Compound  Symmetry  System  Functional  Remark  Result
MgGa  Cmcm  indium incorporated on the magnesium sublattice, 1-in-12 replacement  vdW-DF-cx  -  density of states within about 0.4 eV of the Fermi level 0.278 states/eV per atom
super-Cmcm InSb  -  tellurium incorporated on the indium sublattice (site 2 of 2), 1-in-12 replacement  vdW-DF-cx  -  density of states within about 0.4 eV of the Fermi level 0.421 states/eV per atom
Zr8ZnN4  P-1  neutral Zn interstitial, 26-atom cell  BLYP  -  density of states within about 0.4 eV of the Fermi level 0.523 states/eV per atom
ScPt2Zn  I-4m2  neutral scandium on the platinum site (site 2 of 2), 36-site supercell  HSE06 hybrid DFT  -  density of states within about 0.4 eV of the Fermi level 0.259 states/eV per atom
ScPt2Si2  P4/nmm  -  HISS  -  density of states within about 0.4 eV of the Fermi level 0.311 states/eV per atom
TiTaCo3Cu  R3m  -  HSE06 hybrid DFT  -  density of states within about 0.4 eV of the Fermi level 0.621 states/eV per atom
TiCu9In2  R-3m  germanium incorporated on the indium sublattice, 1-in-8 replacement  HSE06 hybrid DFT  -  density of states within about 0.4 eV of the Fermi level 0.383 states/eV per atom
Au2Zn3Sn2  P63/mmc  neutral interstitial oxygen, 42-site supercell  vdW-DF-C09  -  density of states within about 0.4 eV of the Fermi level 0.301 states/eV per atom
Hf5Pt3  I4/mcm  neutral platinum monovacancy (8-fold site), 32-site supercell  r2SCAN meta-GGA  -  density of states within about 0.4 eV of the Fermi level 0.966 states/eV per atom
TiNi2Si6  P-3m1  Hf substituting for Ti, 1 in 4  r²SCAN+SOC  -  density of states within about 0.4 eV of the Fermi level 0.344 states/eV per atom
Pt4NiCu11  Fmmm  -  SCAN+rVV10  -  density of states within about 0.4 eV of the Fermi level 0.639 states/eV per atom
V2FeIr9  P4/mmm  -  r2SCAN meta-GGA  not the ground state  density of states within about 0.4 eV of the Fermi level 0.641 states/eV per atom; spin polarisation near the Fermi level 12.29 %; largest spin moment on one atom 3.316 μB
Co7Pd2Ni  P3m1  -  DFT-LDA  -  density of states within about 0.4 eV of the Fermi level 0.982 states/eV per atom; spin polarisation near the Fermi level -61.07 %; largest spin moment on one atom 1.811 μB
TaIrCu2Ni2  Imm2  -  WC  -  density of states within about 0.4 eV of the Fermi level 0.748 states/eV per atom
Ca2Pt3CuAl4  C222  nickel incorporated on the aluminum sublattice (site 1 of 3), 1-in-12 replacement  HSE06 hybrid DFT  -  density of states within about 0.4 eV of the Fermi level 0.367 states/eV per atom
V3RuRh4  Amm2  -  DFT (PBEsol)  -  density of states within about 0.4 eV of the Fermi level 1.015 states/eV per atom
6R-TaSe2  -  phosphorus incorporated on the selenium sublattice (site 4 of 4), 25% P substitution  v2-sregTM  -  density of states within about 0.4 eV of the Fermi level 0.410 states/eV per atom
Ti3Pt4Si4  C2/m  neutral Pt interstitial, 33-atom cell  SCAN  -  density of states within about 0.4 eV of the Fermi level 0.539 states/eV per atom
ZrTiMoCu  F-43m  neutral titanium on the molybdenum site, 32-site supercell  BEEF-vdW  -  density of states within about 0.4 eV of the Fermi level 0.874 states/eV per atom
Nb3As2P  Imm2  -  HSE06 hybrid DFT  -  density of states within about 0.4 eV of the Fermi level 0.174 states/eV per atom
In3Bi3Se3S5  P1  -  DFT-LDA  -  density of states within about 0.4 eV of the Fermi level 0.235 states/eV per atom
YPtAuIn  F-43m  nickel incorporated on the gold sublattice, 1-in-8 replacement  DFT (PBEsol)  -  density of states within about 0.4 eV of the Fermi level 0.475 states/eV per atom
Y4CoPd  C2/c  -  BEEF-vdW  -  density of states within about 0.4 eV of the Fermi level 1.172 states/eV per atom
Ir2ZnGa  Cmmm  -  DFT (PBEsol)  -  density of states within about 0.4 eV of the Fermi level 0.281 states/eV per atom; shear modulus (Hill average) 105.5 GPa; Young's modulus (Hill average) 276.6 GPa; Poisson's ratio (Hill average) 0.311; longitudinal speed of sound in a polycrystal 4.909 km/s; transverse speed of sound in a polycrystal 2.570 km/s